## diamond cubic Si (Fd-3m), Pt on Si's site next to Sn on Si's site, charge -1, spin 1/2, about C1 symmetry, nucleus: Si with 4 Si at 2.31 to 2.36 Å, 3.88 Å from the atom with the most spin
DD-PBE0 on HSE06 geometries results
remark: sensitive to the k-mesh; the isotropic part lacks core polarization
isotropic ²⁹Si hyperfine coupling a: -28.6 MHz
axial ²⁹Si hyperfine coupling b (A∥ = a + 2b): -2.53 MHz

## Ni(CO)4 on the Ni-terminated (100) surface of δ-Ni2Si (axes b < a < c) bearing 3.8 CO species per nm², 1.05 nm² cell
RPBE//rev-vdW-DF2 results
remark: the same calculation in rev-vdW-DF2 missed its lab check on clean surfaces; the layer rearranges into a higher form than its reference, and a lower one may exist; it may split as it lands; an adsorbed state may be short-lived
change in adsorption energy from the clean surface (positive if weaker): 0.70 eV

## GaAl3P4 (P-43m), Li interstitial defect (Li_i), an ordered alloy, with the pure elements as reservoirs
rev-vdW-DF2 with HSE06 band edges results
remark: a lower state may be missing; not checked against measurements
formation energy with Fermi level in mid gap: -0.44 eV
most stable charge with Fermi level in mid gap: 1 e

## reactant complex of the gas-phase protolysis TiCpCl3 + HCOOH → Ti(HCOO)Cl3 + CpH, singlet
ωB97X-D3(BJ) results
Ti-C distance (bond that the reaction breaks): 2.31 Å
Ti-C Mayer bond order (bond that the reaction breaks): 2.21
H-O distance (bond that the reaction breaks): 0.98 Å
H-O Mayer bond order (bond that the reaction breaks): 0.91
Ti-O distance (bond that the reaction forms): 3.84 Å
Ti-O Mayer bond order (bond that the reaction forms): 0.02

## HCOOH/Rh(211) with 1.7 acac nm⁻² preadsorbed, 1.78 nm² cell, acac: acetylacetonate
r2SCAN+rVV10//rev-vdW-DF2 results
remark: the same calculation in rev-vdW-DF2 missed its lab check on clean surfaces; the slab's lower magnetic state isn't used
adsorption energy (negative if bound): -1.15 eV

## low-cristobalite SiO2(101) carrying 4.9 single (Q³) SiOH groups per 100 Å², reaction O-H* + SnCl4 → O-SnCl3* + HCl (first ligand exchange), 1.63 nm² cell
transition-state theory on HSE06-D3(BJ)//r2SCAN+rVV10 results
remark: r2SCAN+rVV10 missed its lab check on barriers; the products lie above the transition state
log10 of the rate of crossing the barrier in s⁻¹ (from the gas at 1 Torr, per free site, 100 °C): -2.3
log10 of the rate of crossing the barrier in s⁻¹ (from the gas at 1 Torr, per free site, 200 °C): -1.7
log10 of the rate of crossing the barrier in s⁻¹ (from the gas at 1 Torr, per free site, 300 °C): -1.3
log10 of the rate of crossing the barrier in s⁻¹ (from the gas at 1 Torr, per free site, 400 °C): -1.1
log10 of the rate constant of crossing the barrier in s⁻¹ (from the adsorbed state, 100 °C): 1.2
log10 of the rate constant of crossing the barrier in s⁻¹ (from the adsorbed state, 200 °C): 3.5

## niobium arsenide (I41md), free-standing (100) slab, 0.69 nm thick,, 4 atomic layers, with 2.4 Cl atoms/nm² adsorbed in an ordered layer on the top face
r²SCAN results
relaxed interlayer spacing (layers 1 and 2 from the top): 1.626 Å
relaxed interlayer spacing (layers 2 and 3 from the top): 1.816 Å
relaxed interlayer spacing (layers 3 and 4 from the top): 1.636 Å

## m-hafnium oxide, Ba–Ba defect pair (BaHf–BaHf), charge -1, spin 1/2, about C1 symmetry, nucleus: Ba with 10 O at 2.32 to 3.31 Å, part of the defect, 2.45 Å from the atom with the most spin
HSE06 results
remark: this charge is never the stable one; the isotropic part lacks core polarization
isotropic ¹³⁷Ba hyperfine coupling a: 62.2 MHz
axial ¹³⁷Ba hyperfine coupling b (A∥ = a + 2b): 23.0 MHz

## hydrogen-terminated Si-face 4H-SiC(0001) surface (one H on each surface Si), band of the rock of CH3 bonded to N (mixed with the antisymmetric N-C stretch of CH3 bonded to N; the 3rd highest in wavenumber of 3 such; 6 modes per cell) at the reacting site after the step Si-H* + Hf(NMe2)4 → Si-Hf(NMe2)3* + HNMe2, 1.0 nm² cell
PBEsol results
remark: not checked against measurements; the product may have lower forms; rough, from few k-points
infrared intensity (per cell, summed over both in-plane directions): 17 km/mol

## Ga vacancy with added 2 H near the interface of pseudomorphic Al0.25Ga0.75N on GaN(0001), 4.2 Å into the Al0.25Ga0.75N from interface 1, the Ga face, (0001), of GaN against Al0.25Ga0.75N
r²SCAN results
remark: one site in one model; the defect moves or rebonds away from this site; a broken-symmetry spin state; not checked against measurements
binding energy (positive if bound) relative to 2 separate atoms of interstitial H 5.0 Å into the Al0.25Ga0.75N (Fermi level at the VBM of GaN): 4.41 eV

## first transition state in the aqueous cleavage of the Si-N bond of Si(NHSiH3)2(NH2)-NH2 (a cluster model of silicon nitride) by HO2⁻ (keeping its O-O bond), 3 further explicit waters, etchant at 1 mol/L, associative path; at this point: Si-O forms
B3LYP-D4/C-PCM results
Si-N distance (bond to the leaving group): 1.748 Å
magnitude of the imaginary frequency: 121 cm-1
Si-O distance (forming bond): 2.476 Å
angle between the forming bond and the bond to the leaving group: 80 degrees

## the aqueous cleavage of the Si-Br bond of Si(SiH3)3-Br (a cluster model of silicon after a halogen's etch) by HF2⁻, 3 further explicit waters, etchant at 1 mol/L, associative path
LC-ωPBE-D3(BJ)/SMD//B3LYP-D4 results
remark: this method missed its lab check; rough, as its top isn't a saddle
Gibbs energy barrier at 25 °C (largest rise from the reactants or any minimum reached first): 25.2 kJ/mol
log10 of the Eyring rate per bond in s⁻¹ (25 °C, 1 mol/L of etchant): 8.4

## indium zinc oxide (amorphous, 1 In per 5 Zn), O atom (bonded to 4 Zn at 1.92 to 2.11 Å) (the higher in coupling of 2 such), defect-free, quenched sample 6
LAK on r2SCAN geometries results
remark: such values missed their lab check; a learned potential made the glass; the sign means little, as η is near 1
quadrupole coupling C_Q of ¹⁷O: 2.37 MHz

## reactant complex of the gas-phase oxidative addition Ru(cod)(CO)2 + H2O → RuH(cod)(OH)(CO)2, singlet; cod: 1,5-cyclooctadiene
r2SCAN-D4//ωB97X-D3(BJ) results
remark: not checked against measurements
enthalpy at 298 K relative to the separated reactants: -26.6 kJ/mol

## cubic boron nitride, S–S defect pair (SN–SN), charge 0, atom: B with 2 N at 1.49 to 1.51 Å, 1 B at 1.64 Å and 2 S at 1.73 to 2.23 Å, 1.7 Å from the defect
r2SCAN ΔSCF results
remark: such values missed their lab check, which had only other elements
core-level B 1s binding-energy shift (relative to the perfect crystal): -2.58 eV
initial-state part of the B 1s shift (relative to the perfect crystal): -1.85 eV
final-state (screening) part of the B 1s shift (relative to the perfect crystal): -0.73 eV

## molybdenum monocarbide (P-6m2), vacancy-mediated migration of Ir, on C's site, paired with a vacancy of C
r²SCAN results
remark: this method missed its lab check; may not be converged with the cell's size; an upper bound
activation energy of diffusion at a fixed vacancy concentration: 2.02 eV

## amorphous In-Ga-Zn oxide (In:Ga:Zn = 3:2:1), O atom (bonded to 1 In and 2 Ga; 2.77 Å from the defect) at an O vacancy (charge 0; the missing O was bonded to 3 In and 1 Ga; nearest metals Ga at 1.6 Å, In at 2.0 Å, In at 2.6 Å, In at 2.6 Å and In at 3.6 Å)
HSE06 on r2SCAN geometries results
remark: such values missed their lab check; a learned potential made the glass
quadrupole coupling C_Q of ¹⁷O: 5.72 MHz

## zirconium nitride (Fm-3m), in shear on (111) along [-1-12], other stresses relaxed
RPBE results
remark: the same calculation in r2SCAN missed its lab check; in r2SCAN an instability sets in before the peak
ideal shear strength (first peak of the true stress): 22.7 GPa

## F-terminated α-Al2O3(0001) (10.2 F/nm²), ligand transfer F* + NbCl5 → Cl* + NbFCl4, which hands Cl to a top Al atom (originally bonded to 2 O and 2 F), 1.37 nm² cell
RPBE//r2SCAN+rVV10 results
remark: not checked against measurements; the starting site has a lower form
adsorption energy before reaction (negative if bound): 0.08 eV
reaction energy (from the separated reactants to the separated products): -0.01 eV
reaction energy (from the separated reactants to the adsorbed products, before desorption): 0.35 eV
desorption energy of the gaseous product: -0.36 eV

## fluorinated β-Ga2O3(010), with 11.6 F per nm², ligand transfer F* + CH3COCl → Cl* + CH3COF, which hands Cl to a top Ga atom (originally bonded to 3 F and 2 O), 1.37 nm² cell
RPBE//r2SCAN+rVV10 results
remark: not checked against measurements; the surface is metastable, as it has a lower form
energy of the most strongly bound state found (relative to the separated reactants): -0.38 eV

## interstitial O in amorphous In-Ga-Zn-O with an In:Ga:Zn atomic ratio of 1:1:2, at a site where it rests at charge 0 as a peroxide ion, with O bonded to Ga at 1.89 Å, Ga at 1.97 Å, and O bonded to Zn at 2.10 Å, In at 2.14 Å
HISS results
remark: a learned potential made the glass; not checked against measurements, and a related check on crystals missed; a single hole may be bound too weakly; one site in one model; includes a lasting rearrangement of the glass; a lower form of another sort isn't counted
transition level below conduction band (-1/-2): 1.99 eV
transition level above valence band (-1/-2): 1.48 eV

## rutile TiO2 with 1 Ti replaced by Ga and 1 by V in a supercell of 16 formula units, lowest arrangement found, stress-free, space group Cm, the ideal rutile cell's axes a ≤ b
LDA results
remark: the same calculation in r2SCAN+rVV10 missed its lab check; the cell is polar, so this may be a frozen ferroelectric's response; undoped rutile TiO2 comes out much too soft
soft-mode frequency along a: 55 cm-1
soft-mode frequency along b: 55 cm-1
soft-mode frequency along c: 87 cm-1
soft-mode share of the ionic permittivity along a: 0.12
soft-mode share of the ionic permittivity along b: 0.12
soft-mode share of the ionic permittivity along c: 0.25

## gaseous SnMe3(NC4H8), name: trimethyl(pyrrolidino)tin
binary-encounter-Bethe (BEB) theory on G0W0 levels//ωB97X-D3(BJ) results
remark: not checked against measurements
total electron-impact ionization cross section at 8 eV: 0.0180 Å²
total electron-impact ionization cross section at 10 eV: 0.412 Å²
total electron-impact ionization cross section at 12 eV: 1.47 Å²
total electron-impact ionization cross section at 15 eV: 4.50 Å²
total electron-impact ionization cross section at 20 eV: 11.0 Å²
total electron-impact ionization cross section at 30 eV: 20.0 Å²

## In0.5Ga0.5As(110) surface carrying 4.1 adsorbed chlorine atoms per nm², with no adsorbates beforehand, reaction 1/2 Cl2(g) → Cl(surface), 1.46 nm² cell
HSE06//r2SCAN+rVV10 results
remark: r2SCAN+rVV10 missed its lab check on metals; a rebuilt layer, which a real surface needn't reach; the alloy is an ordered stand-in
mean reaction energy (from zero up to this coverage): -1.68 eV
mean reaction energy (from 2.7 per nm² up to this coverage): -1.42 eV

## Nb diffusion in bulk bcc Mo
PBEsol results
remark: the same calculation in r2SCAN missed its lab check
energy of the substitutional Nb above the most stable state of Nb there: 0.00 eV
energy of the pair of substitutional Nb and a vacancy on Mo sites above the most stable state of Nb there: 2.96 eV

## bare Ta(110), Cl atom (bonded to Mo, and to 3 Ta of the surface; one of 4 alike) of intact adsorbed MoCl5, coverage 0.81 per nm²
PBEsol ΔSCF on r2SCAN+rVV10 geometries results
remark: not checked against measurements; at best metastable, as a reacted form is lower
core-level Cl 2p3/2 binding-energy shift (relative to Cl bonded to H in gaseous HCl, after adding the adsorbate-free surface's work function): -2.48 eV

## OH-bearing amorphous InGaZnO4 in reconstructed form, with OH exchanged for Br at 5.2 per nm², recoil ejection of GaBr from the surface, kick along the outward normal to the group GaBr as a whole with ligands that it shared with its neighbours, which has 4 Ga-O and 1 Br-In bonds to the surface and whose Ga lies 2.33 Å below the highest atom, 1.16 nm² cell at 0 K
HSE06 on r2SCAN geometries results
remark: not checked against measurements; a learned potential made the glass
frozen-atom removal energy (to take neutral GaBr far away with every atom frozen): 9.52 eV

## rutile GeO2 (P42/mnm), Cr on Ge's site, net spin 1 μB at charge +1 and 2 μB at charge 0
HISS results
remark: a lower electronic state was found; such values missed their lab check
relaxation energy (charge +1, from the geometry of charge 0): 0.83 eV
Huang Rhys factor (charge +1, from the geometry of charge 0): 11
effective phonon energy (charge +1, along the +1/0 configuration coordinate): 68 meV
relaxation energy (charge 0, from the geometry of charge +1): 0.88 eV
Huang Rhys factor (charge 0, from the geometry of charge +1): 11
effective phonon energy (charge 0, along the +1/0 configuration coordinate): 70 meV

## indium zinc oxide (amorphous, 1 In per 3 Zn), O atom (bonded to 1 In and 3 Zn; 3.10 Å from the defect) at two interstitial H from a split H2 (charge 0; as one H on metal and a hydroxyl; the metals nearest to either H are Zn at 1.6 Å, Zn at 1.7 Å, Zn at 2.5 Å, Zn at 2.5 Å and In at 2.7 Å)
LAK on r2SCAN geometries results
remark: such values missed their lab check; a learned potential made the glass; includes a lasting rearrangement of the glass
quadrupole coupling C_Q of ¹⁷O: -2.35 MHz

## the reaction cyclo[CCH(O)CH2CH2CCHCH2CH2]* → cyclo[CCCH2CH2CCH(O)CH2CH2]* + H* on Ir(100)
r2SCAN+rVV10//rev-vdW-DF2 results
remark: the same calculation in rev-vdW-DF2 missed its lab check
activation barrier from the adsorbed reactant: 0.16 eV

## interstitial B atom diffusing along the (011) twin boundary of C54-structure TiSi2, with a the shortest axis and c the longest
r²SCAN results
remark: not checked against measurements
segregation energy from the same defect in bulk TiSi2 (negative if bound): -0.09 eV

## SiH(CH3)3* → Si(CH3)3* + H* on Ru(0001) already carrying 5.9 × 10¹⁴ CH3/cm², 1.02 nm² cell
optB88-vdW//rev-vdW-DF2 results
remark: the same calculation in rev-vdW-DF2 missed its lab check on clean surfaces' barriers; any barrier to entering the layer is left out
energy of the transition state relative to the gas-phase reactant: -0.41 eV